| compound | symmetry | method | result |
|---|---|---|---|
| NaEu(C$_{2}$O$_{4}$)(SO$_{3}$)·3H$_{2}$O | P$\bar{1}$ | r2SCAN+rVV10 | average QTAIM atomic volume of Na 8.4 Å3; average QTAIM atomic volume of Eu 14.5 Å3; average QTAIM atomic volume of H 2.0 Å3; average QTAIM atomic volume of C 4.9 Å3; average QTAIM atomic volume of S 13.1 Å3; average QTAIM atomic volume of O 16.1 Å3 |
| Y$_{3}$Ru$_{2}$Sn$_{3}$ | C2/m | r²SCAN | average QTAIM atomic volume of Y 17.1 Å3; average QTAIM atomic volume of Ru 24.0 Å3; average QTAIM atomic volume of Sn 30.3 Å3 |
| Sr$_{2}$CuAuSb$_{2}$ | P$\bar{6}$m2 | r2SCAN+rVV10 | average QTAIM atomic volume of Sr 19.7 Å3; average QTAIM atomic volume of Cu 20.9 Å3; average QTAIM atomic volume of Au 29.1 Å3; average QTAIM atomic volume of Sb 35.8 Å3 |
| CeGaTe$_{2}$ | P2$_{1}$/m | r2SCAN+rVV10 | average QTAIM atomic volume of Ce 21.8 Å3; average QTAIM atomic volume of Ga 19.8 Å3; average QTAIM atomic volume of Te 36.6 Å3 |
| Zr$_{2}$MoAl | P4/mmm | r²SCAN | average QTAIM atomic volume of Zr 15.9 Å3; average QTAIM atomic volume of Mo 23.1 Å3; average QTAIM atomic volume of Al 21.4 Å3 |
| Sr$_{2}$InAl | P4/mmm | r²SCAN | average QTAIM atomic volume of Sr 21.7 Å3; average QTAIM atomic volume of In 43.9 Å3; average QTAIM atomic volume of Al 41.3 Å3 |
| C$_{8}$H$_{6}$ClNO$_{3}$ | P4$_{3}$ | r2SCAN+rVV10 | average QTAIM atomic volume of C 8.1 Å3; average QTAIM atomic volume of H 5.3 Å3; average QTAIM atomic volume of O 16.2 Å3; average QTAIM atomic volume of N 21.9 Å3; average QTAIM atomic volume of Cl 31.3 Å3 |
| Fe$_{4}$Ni$_{3}$ | P6/mmm | r²SCAN | average QTAIM atomic volume of Fe 11.7 Å3; average QTAIM atomic volume of Ni 11.4 Å3 |